DFT results

crystal & space group & system & functional & remark & result \\
\hline
baddeleyite-type hafnium dioxide & - & Si–H defect pair (Si$_{\mathrm{Hf}}$–H$_{\mathrm{i}}$), charge +1, C1 symmetry, local vibrational mode: the 3rd highest of 6, mainly a stretch of O-Si & RPBE at r²SCAN's lattice & its lab check passed, but had no case like this & harmonic wavenumber 918 cm-1 \\
(2×1)-reconstructed Si(100) surface with each dimer capped by one OH and one H and all OH on the same side of the row & - & band of the antisymmetric C-H stretch of CH2 bonded to C and N (the lower in wavenumber of 2 such; one mode per cell) at the reacting site after the step O-H* + Hf(NEtMe)4 → O-Hf(NEtMe)3* + HNEtMe, 1.2 nm² cell & rev-vdW-DF2 & the product may have lower forms & harmonic wavenumber 2845 cm-1 \\
amorphous SiO$_{2}$ surface carrying 4.1 × 10¹⁴ OH/cm² & - & band of the bend of OH bonded to Si (mixed with the Si-O stretch of OH bonded to Si; the lower in wavenumber of 2 such; 2 modes per cell) at the reacting site before the step O-H* + O-HfCl3* → (O)2HfCl2* + HCl (earlier: HfCl4 binds at O-H and loses Cl as HCl), 1.5 nm² cell & PBEsol & such values missed their lab check in r2SCAN+rVV10; one small patch, and a learned potential made the glass & harmonic wavenumber (intensity-weighted mean) 871 cm-1 \\
4H-SiC & P63mc & C on Si's site next to interstitial C, 4H polytype, charge -1, Cs symmetry, local vibrational mode: the highest of 2, shared by the defect's C and C & PBEsol at r²SCAN's lattice & - & harmonic wavenumber 1324 cm-1 \\